Simulation summary

crystal & symmetry & case & functional & remark & result \\
\hline
2H-tungsten diselenide & - & Ga dopant on a W site & DD-RSH-CAM & this method missed its lab check & acceptor ionization energy (0/-) 0.56 eV; (0/-) charge transition level below the CBM 0.95 eV; (-/2-) charge transition level above the VBM 1.08 eV; (-/2-) charge transition level below the CBM 0.43 eV \\
cubic BAs & F-43m & interstitial Zn & HSE06 & a lower state may be missing; a less sure level; may be too deep; this method missed its lab check & (2+/+) charge transition level above the VBM 1.17 eV; (2+/+) charge transition level below the CBM 0.66 eV; (+/0) charge transition level above the VBM 1.59 eV; donor ionization energy (+/0) 0.24 eV \\
monoclinic HfO2 & P21/c & vacancy of Hf, net spin 0 μB at charge 0 and 1 μB at charge -1 & HISS & this method missed its lab check & acceptor ionization energy (0/-) 2.51 eV; (0/-) charge transition level below the CBM 4.07 eV \\
amorphous Al$_2$SiO$_5$ with one added Cu atom & - & ground-state site in each structural model, averaged over models & r²SCAN & not checked against measurements; a learned potential made the glass & (2+/+) charge transition level above the VBM 0.66 eV; (+/-) charge transition level above the VBM 3.37 eV \\
zinc blende SiGe & - & Ga dopant on a Si site complexed with a Si monovacancy, chemically ordered alloy, total spin moment of 0 μ_B in the +1 charge state and 1 μ_B in the 0 charge state & HISS & the same atoms are lower as another defect; this method missed its lab check & (+/0) charge transition level above the VBM 0.27 eV; donor ionization energy (+/0) 1.08 eV \\
InGaZnO4 & P2/m & Sn on Ga's site next to interstitial F, with its cations ordered, in its lowest form at each charge & r²SCAN & one charge would lose its carrier to a band; not checked against measurements & (+/0) charge transition level above the VBM -0.16 eV; pressure coefficient of the (+1/0) transition level relative to the valence band maximum -30 meV/GPa; ∂(E$_{CBM}$ − ε(+1/0))/∂P 50 meV/GPa \\
substitutional nitrogen impurity (N_O) in an amorphous oxide of In and Ga in the atomic ratio 1:2 & - & threefold O site in the pristine host, with Ga at 1.78 Å and In at 2.05 and 2.12 Å & r²SCAN & a learned potential made the glass; not checked against measurements, and a related check on crystals missed; one site in one model; includes a lasting rearrangement of the glass & (+/-) charge transition level above the VBM 0.78 eV \\
amorphous LaAlO$_3$ with one added Mg atom & - & ground-state site in each structural model, averaged over models & PBEsol on r²SCAN geometries & not checked against measurements; a learned potential made the glass; charge or spin leaves the guest in some cells; a charge between them is left out, as it didn't stay on the guest & (2+/0) charge transition level above the VBM 3.46 eV \\
ferroelectric lithium niobate & R3c & interstitial Cr atom & HSE06 & a lower state may be missing; less sure for a partly filled d or f shell; a charge may not be stable; the host's gap is unsure; the guest may have taken a host atom's site; this method missed its lab check & (5+/4+) charge transition level above the VBM 0.92 eV; (5+/4+) charge transition level below the CBM 4.31 eV \\
cubic strontium titanate & - & interstitial Co atom & DD-RSH-CAM & a lower state may be missing; less sure for a partly filled d or f shell; this method missed its lab check & (3+/2+) charge transition level above the VBM 1.65 eV; (3+/2+) charge transition level below the CBM 2.62 eV; (2+/+) charge transition level above the VBM 3.99 eV; (2+/+) charge transition level below the CBM 0.28 eV \\
an extra Al atom in densified amorphous SiO2 & - & mean over cells' lowest sites & r²SCAN+rVV10 on r²SCAN geometries & not checked against measurements; the glass is a bond-switching model & (3+/+) charge transition level above the VBM 1.93 eV; (+/0) charge transition level above the VBM 4.28 eV \\
4H-silicon carbide & - & Ag dopant on a Si site, lowest-energy configuration for each charge state & DD-r²SCAN & the spin is unsure; not checked against measurements & acceptor ionization energy (0/-) 1.66 eV; pressure coefficient of the (0/-1) transition level relative to the valence band maximum 3 meV/GPa; ∂(E$_{CBM}$ − ε(0/-1))/∂P 0 meV/GPa \\
HZO (HfZrO$_4$) & P$\bar{1}$ & interstitial Ti atom, ordered alloy & r²SCAN with HSE06 band edges & a lower state may be missing; less sure for a partly filled d or f shell; the host's gap may be too narrow & (3+/2+) charge transition level above the VBM 3.06 eV; (3+/2+) charge transition level below the CBM 2.32 eV; (2+/+) charge transition level above the VBM 3.94 eV; (2+/+) charge transition level below the CBM 1.43 eV; (+/0) charge transition level above the VBM 4.58 eV; donor ionization energy (+/0) 0.79 eV \\
wurtzite gallium nitride & P6$_3$mc & interstitial Ti atom, μ$_{tot}$(q = +4) = 0 μB, μ$_{tot}$(q = +3) = 1 μB & DD-r²SCAN & an unsure charge correction & (4+/3+) charge transition level above the VBM 0.85 eV; (4+/3+) charge transition level below the CBM 2.84 eV \\
BN & F-43m & Mo on B's site & DD-RSH-CAM & less sure for a partly filled d or f shell & (2+/+) charge transition level above the VBM 0.84 eV; (2+/+) charge transition level below the CBM 5.70 eV; (+/0) charge transition level above the VBM 4.21 eV; donor ionization energy (+/0) 2.34 eV; acceptor ionization energy (0/-) 5.82 eV; (0/-) charge transition level below the CBM 0.72 eV \\
As_Se in free-standing monolayer 1T-ZrSe$_2$ & - & - & rev-vdW-DF2 & depends on the cell's size; such values missed their lab check & (2+/+) charge transition level above the VBM -0.41 eV; (2+/+) charge transition level below the CBM 0.87 eV; defect level ε(+2/+1) with respect to the vacuum level -6.17 eV \\
wurtzite aluminum nitride & P6$_3$mc & interstitial Pt atom & r²SCAN with HSE06 band edges & a lower state may be missing; spin-orbit coupling matters here, and is left out; less sure for a partly filled d or f shell; an unsure finite-size correction; the host's gap may be too narrow & (4+/3+) charge transition level above the VBM 0.49 eV; (4+/3+) charge transition level below the CBM 5.11 eV; (3+/+) charge transition level above the VBM 1.13 eV; (3+/+) charge transition level below the CBM 4.47 eV \\
zircon-type hafnium silicate & - & interstitial H atom, μ$_{tot}$(q = +1) = 0 μB, μ$_{tot}$(q = 0) = 1 μB & HSE06 & one charge is never the lowest (negative U) & (+/0) charge transition level above the VBM 6.11 eV; donor ionization energy (+/0) 1.14 eV \\
alpha-quartz silica & - & interstitial Pt atom, μ$_{tot}$(q = +1) = 1 μB, μ$_{tot}$(q = 0) = 0 μB & r²SCAN & this method missed its lab check & (+/0) charge transition level above the VBM 2.61 eV; donor ionization energy (+/0) 4.00 eV \\
rutile tin dioxide & P4$_2$/mnm & interstitial N atom & r²SCAN with HSE06 band edges & a lower state may be missing; a charge may not be stable; the host's gap may be too narrow & (2+/+) charge transition level above the VBM 1.52 eV; (2+/+) charge transition level below the CBM 1.33 eV; (+/0) charge transition level above the VBM 1.71 eV; donor ionization energy (+/0) 1.14 eV \\
in-plane Se divacancy in free-standing monolayer 2H-MoSe$_2$ & - & - & dielectric-dependent range-separated hybrid r²SCAN & such values missed their lab check & (+/0) charge transition level above the VBM -0.07 eV; donor ionization energy (+/0) 2.51 eV; defect level ε(+1/0) with respect to the vacuum level -6.06 eV; acceptor ionization energy (0/-) 1.61 eV; (0/-) charge transition level below the CBM 0.83 eV; defect level ε(0/-1) with respect to the vacuum level -4.38 eV \\
an extra Ni atom in amorphous Si3N4 & - & mean over cells' lowest sites & DD-PBE0 on r²SCAN geometries & not checked against measurements; a learned potential made the glass; the guest binds to a flaw of the glass in some cells; charge or spin leaves the guest in some cells & acceptor ionization energy (0/-) 3.17 eV \\
an adatom of K on free-standing monolayer 1T-PtSe2 & - & - & dielectric-dependent range-separated hybrid r²SCAN & depends on the cell's size; such values missed their lab check & (+/0) charge transition level above the VBM 1.74 eV; donor ionization energy (+/0) 0.73 eV; defect level ε(+1/0) with respect to the vacuum level -4.70 eV \\
vacancy of Se beside a vacancy of Se across the layer in free-standing monolayer SnSe (puckered) & - & - & rev-vdW-DF2 & the same atoms are lower as another defect; an unsure charge correction; such values missed their lab check & (-/2-) charge transition level above the VBM 0.94 eV; (-/2-) charge transition level below the CBM 0.07 eV; defect level ε(-1/-2) with respect to the vacuum level -3.59 eV \\